DFT-PBEsol run on CoRuSi2 in P4/mmm, no. 123 finished: D(E) averaged from about 0.2 eV below to about 0.2 eV above E_F = 0.458 states/eV per atom, average v_F = 3.876 10⁵ m/s
DFT (LDA) run on CuNi in P-6m2, no. 187 (remark: doubtful) finished: D(E) averaged from about 0.2 eV below to about 0.2 eV above E_F = 0.779 states/eV per atom
DFT-PBEsol run on AlNbRu2 in P4/mmm, no. 123, under uniaxial strain of +2.4% in the [100] direction finished: D(E) averaged from about 0.2 eV below to about 0.2 eV above E_F = 0.322 states/eV per atom
revPBE run on Pd3Sn in Pmmn, +1.6% biaxial strain in the (100) plane finished: D(E) averaged from about 0.2 eV below to about 0.2 eV above E_F = 0.386 states/eV per atom
DFT (r2SCAN) run on Bi3In2Sb in P-6m2, no. 187, +3% isotropic strain within the (10-10) plane (remark: doubtful: the k-mesh, or the interpolation on it, may be too coarse) finished: D(E) averaged from about 0.2 eV below to about 0.2 eV above E_F = 0.569 states/eV per atom
revTPSS run on BiSbSe4Sn in R3m, no. 160, uniaxial [0001] strain of +2%, laterally clamped finished: D(E) averaged from about 0.2 eV below to about 0.2 eV above E_F = 0.419 states/eV per atom
DFT (LDA) run on NiAs-type CrTe finished: D(E) averaged from about 0.2 eV below to about 0.2 eV above E_F = 0.770 states/eV per atom, average v_F = 3.401 10⁵ m/s, DOS spin polarization near E_F = 35.56 %, maximum atom-resolved spin moment = 2.919 μB [measured: ordered moment 2.45 μB (NiAs type, for Cr)]
DFT-PBEsol run on ZrHfSi2 in Pmmn finished: D(E) averaged from about 0.2 eV below to about 0.2 eV above E_F = 0.424 states/eV per atom
DFT-PBE run on LiMn2NaS4 in Pmm2, no. 25, -0.5% isotropic strain within the (001) plane (remark: not the ground state) finished: D(E) averaged from about 0.2 eV below to about 0.2 eV above E_F = 0.444 states/eV per atom, maximum atom-resolved spin moment = 3.748 μB, E(ε) − E(0) = 0.334 meV atom⁻¹, mean in-plane stress σ_∥ (positive = tensile) = -0.385 GPa
SCAN run on CuH4Pb in P4/mmm, no. 123 finished: D(E) averaged from about 0.2 eV below to about 0.2 eV above E_F = 0.199 states/eV per atom
AM05 run on NiAgCuIn in Pmmm, on the lattice of PtAgCuIn finished: D(E) averaged from about 0.2 eV below to about 0.2 eV above E_F = 0.516 states/eV per atom, average v_F = 5.755 10⁵ m/s, maximum atom-resolved spin moment = 0.000 μB
DFT-PBE run on Re2Se3Te in P3m1, at 4 GPa finished: D(E) averaged from about 0.2 eV below to about 0.2 eV above E_F = 0.803 states/eV per atom